First-principles data

compound, case, method, remark, change in adsorption energy relative to the clean surface (positive = weaker binding) [eV]
NH2NH adsorbate on Ru(10-15) predosed with 0.6 p-cymene per square nanometre, "1.69 nm² cell, cymene: p-cymene", r2SCAN+rVV10//rev-vdW-DF2, the same calculation in rev-vdW-DF2 missed its lab check on clean surfaces; the search may have missed a lower arrangement of the layer; the clean surface was searched harder than the layer; the clean surface's cell may differ in width, 0.33
SiH3N(CH3)2 adsorbed on Ni-terminated δ-Ni2Si(100) (axes b < a < c) precovered with 13.4 Si per nm², 1.05 nm² cell, rev-vdW-DF2, this method missed its lab check on clean surfaces; the surface itself rearranges; an adsorbed state may be short-lived; it may split as it lands; the clean surface was searched harder than the layer; it binds differently on the clean surface, 1.26
SiH3SiHSiH3 adsorbed on Si-terminated CoSi2(111) precovered with 4.0 (Cp) per nm², in-plane cell area 1.49 nm², optB88-vdW//rev-vdW-DF2, "the same calculation in rev-vdW-DF2 missed its lab check on clean surfaces; a bond is so stretched that an adsorbate may be little more than its pieces; the layer rearranges into a higher form than its reference, and a lower one may exist; an adsorbed state may be short-lived; the layer has a lower arrangement that the search missed; the clean surface was searched harder than the layer; the clean surface's cell may differ in width", 1.07
MoO2Br/Si-terminated Mo3Si(110) with an O precoverage of 11.8 nm⁻², in-plane cell area 1.35 nm², optB88-vdW//rev-vdW-DF2, "the same calculation in rev-vdW-DF2 missed its lab check on clean surfaces; the surface itself rearranges; the layer rearranges into a higher form than its reference, and a lower one may exist; the layer has a lower arrangement that the search missed; the clean surface was searched harder than the layer", 0.48
Rh(hfac)(CO)2 adsorbed on Rh(211) precovered with 5.6 O per nm², "1.78 nm² cell, hfac: hexafluoroacetylacetonate", optB88-vdW//rev-vdW-DF2, the same calculation in rev-vdW-DF2 missed its lab check on clean surfaces; it binds differently on the clean surface, 1.74
SiHI2 on Si-terminated tetragonal WSi2(112) with 6.4 CH nm⁻² preadsorbed, in-plane cell area 1.24 nm², optB88-vdW//rev-vdW-DF2, "the same calculation in rev-vdW-DF2 missed its lab check on clean surfaces; the surface itself rearranges; the layer rearranges into a higher form than its reference, and a lower one may exist; an adsorbed state may be short-lived", 0.19
Al(CH3)3 adsorbed on Mo(110) with an Cl precoverage of 8.0 nm⁻², in-plane cell area 1.12 nm², RPBE//rev-vdW-DF2, the same calculation in rev-vdW-DF2 missed its lab check on clean surfaces; an adsorbed state may be short-lived; it binds differently on the clean surface, 0.78
Al(C2H5)3_ad on the CoAl(110) facet terminated by both Al and Co and already bearing C2H5 at a surface density of 4.4 nm⁻², in-plane cell area 0.91 nm², optB88-vdW//rev-vdW-DF2, the same calculation in rev-vdW-DF2 missed its lab check on clean surfaces; an adsorbed state may be short-lived; it may split as it lands; it binds differently on the clean surface, 0.73
Co(tmeda)Cl2 adsorbed on Co/Si-terminated CoSi(100) precovered with 3.8 I per nm², "1.56 nm² cell, tmeda: tetramethylethylenediamine", RPBE//rev-vdW-DF2, the same calculation in rev-vdW-DF2 missed its lab check on clean surfaces; the search may have missed a lower arrangement of the layer; it binds differently on the clean surface, 1.11
CH3CH(CH3)OH adsorbed on the (111) face of iridium already covered with 1.9 cyclopentadienyl ligands per square nanometer, in-plane cell area 1.61 nm², RPBE//rev-vdW-DF2, the same calculation in rev-vdW-DF2 missed its lab check on clean surfaces; the layer has a lower arrangement that the search missed; the clean surface's cell may differ in width; it binds differently on the clean surface, 0.33
"SiH3SiH2 adsorbate on RuSi(110) in the CsCl structure, terminated by both Ru and Si, carrying 7.2 preadsorbed Cl per nm²", in-plane cell area 0.97 nm², rev-vdW-DF2, this method missed its lab check on clean surfaces; the surface itself rearranges; an adsorbate has partly split; a bond is so stretched that an adsorbate may be little more than its pieces; an adsorbed state may be short-lived; the clean surface was searched harder than the layer, 1.15
AlCl3 adsorbed on Al/Sc-terminated Al3Sc(111) precovered with 2.5 acac per nm², "2.03 nm² cell, acac: acetylacetonate", r2SCAN+rVV10//rev-vdW-DF2, "the same calculation in rev-vdW-DF2 missed its lab check on clean surfaces; the layer rearranges into a higher form than its reference, and a lower one may exist; the clean surface's cell may differ in width", -0.04